First-principles data

Formula, Space group, System, Theory, Result
PbLaAlO4, I4mm, -, r2SCAN, lowest optical phonon frequency at Γ (imaginary shown as negative) 55.17 cm-1
indium phosphide, -, +3% biaxial strain in the (001) plane, PBE+D3(BJ), lowest optical phonon frequency at Γ (imaginary shown as negative) 281.2 cm-1
In2AlAs2Sb, P3m1, -2.4% biaxial strain in the (0001) plane, PBE, lowest optical phonon frequency at Γ (imaginary shown as negative) 25.43 cm-1
germanium selenide, -, 2D form, PET-OMAD-S (machine-learned potential), lowest optical phonon frequency at Γ (imaginary shown as negative) 73.27 cm-1
NaCaIn3P4, P-43m, on the lattice of NaSrIn3P4, PBE, lowest optical phonon frequency at Γ (imaginary shown as negative) 66.34 cm-1
BaSr2Zr3O9, P-3m1, -, rigid-ion Morse (force field), lowest optical phonon frequency at Γ (imaginary shown as negative) 30.68 cm-1
AgInCl4, C2/m, -, LDA, lowest optical phonon frequency at Γ (imaginary shown as negative) 40.73 cm-1
fluorite-type nickel disilicide, -, +2.25% shear strain between [001] and [110], LDA, lowest optical phonon frequency at Γ (imaginary shown as negative) 303.4 cm-1
HfCoGe2Si2, R3m, -, MACE-MPA-0 (machine-learned potential), lowest optical phonon frequency at Γ (imaginary shown as negative) 90.38 cm-1
MoSSe, -, "2D form, -1% biaxial strain in its plane", SevenNet-0 (machine-learned potential), lowest optical phonon frequency at Γ (imaginary shown as negative) 148.3 cm-1
TaRhCo2, P4/mmm, -0.75% biaxial strain in the (100) plane, PBE, lowest optical phonon frequency at Γ (imaginary shown as negative) 135.8 cm-1
KLaSn2Se6, P4/mmm, -, PET-OMAD-S (machine-learned potential), lowest optical phonon frequency at Γ (imaginary shown as negative) -39.26 cm-1
Ge3C, P63mc, -, GFN1-xTB (tight binding), lowest optical phonon frequency at Γ (imaginary shown as negative) 44.83 cm-1
NaLiLa2Se4, P4/mmm, -, PET-OMAD-S (machine-learned potential), lowest optical phonon frequency at Γ (imaginary shown as negative) -134.5 cm-1
gamma′-Fe4C, -, -, PBE, lowest optical phonon frequency at Γ (imaginary shown as negative) 153.8 cm-1
IrCu2Al3, P4/mmm, -, PET-OMat-S (machine-learned potential), lowest optical phonon frequency at Γ (imaginary shown as negative) 96.99 cm-1
LaLuAl2O6, R32, -, LDA, lowest optical phonon frequency at Γ (imaginary shown as negative) -132.5 cm-1; one-third of the trace of the high-frequency dielectric tensor 4.352; polarization-averaged long-wavelength refractive index 2.086; ne − no -0.041
zinc-blende ZnS, F-43m, +1% uniaxial strain along [111], PET-MAD-S 1.6 (machine-learned potential), lowest optical phonon frequency at Γ (imaginary shown as negative) 272.7 cm-1
Al4P3As, I-42m, -0.5% biaxial strain in the (001) plane, PBEsol, lowest optical phonon frequency at Γ (imaginary shown as negative) 118.4 cm-1; one-third of the trace of the high-frequency dielectric tensor 8.610; polarization-averaged long-wavelength refractive index 2.934
In6PAs5, P3m1, -1.2% biaxial strain in the (0001) plane, PET-OMAD-S (machine-learned potential), lowest optical phonon frequency at Γ (imaginary shown as negative) 26.69 cm-1
magnesium titanate, C2/m, -, r2SCAN, lowest optical phonon frequency at Γ (imaginary shown as negative) 132.1 cm-1
chalcopyrite-type zinc tin antimonide, -, "+1.6% uniaxial strain along [001], other dimensions held", PET-MAD-S 1.6 (machine-learned potential), lowest optical phonon frequency at Γ (imaginary shown as negative) 58.91 cm-1
MgZnSSe, P3m1, +2% biaxial strain in the (0001) plane, PBE, lowest optical phonon frequency at Γ (imaginary shown as negative) 58.20 cm-1
Si2GeSn, P-4m2, -1% biaxial strain in the (001) plane, PET-MAD-S 1.6 (machine-learned potential), lowest optical phonon frequency at Γ (imaginary shown as negative) 84.72 cm-1
chalcopyrite zinc germanium arsenide, -, -2% uniaxial strain along [001], CHGNet 0.3.0 (machine-learned potential), lowest optical phonon frequency at Γ (imaginary shown as negative) -32.17 cm-1
Sn2ZrTiO6, Pmm2, -, PBEsol, lowest optical phonon frequency at Γ (imaginary shown as negative) -64.26 cm-1
Cd7Sb, P4/mmm, -, MACE-MPA-0 (machine-learned potential), lowest optical phonon frequency at Γ (imaginary shown as negative) -25.50 cm-1
β-tin silicon, -, +2% biaxial strain in the (001) plane, GFN1-xTB (tight binding), lowest optical phonon frequency at Γ (imaginary shown as negative) 120.8 cm-1
nickeline (nickel arsenide), -, -, SevenNet-0 (machine-learned potential), lowest optical phonon frequency at Γ (imaginary shown as negative) 78.02 cm-1
KTaO3, Pm-3m, -1% biaxial strain in the (001) plane, PET-OMat-S (machine-learned potential), lowest optical phonon frequency at Γ (imaginary shown as negative) -99.65 cm-1
GeHfN2, R-3m, -, SevenNet-l3i5 (machine-learned potential), lowest optical phonon frequency at Γ (imaginary shown as negative) -168.6 cm-1
silver metaphosphate, R3m, -, PBEsol, lowest optical phonon frequency at Γ (imaginary shown as negative) -141.7 cm-1